DFT results

ZnInMnO₄ (Imma) / PBE+U / net moment: 0.00 μB per atom
VSn2S2Se4 (Cm) / PBE+D3(BJ) / net moment: 0.13 μB per atom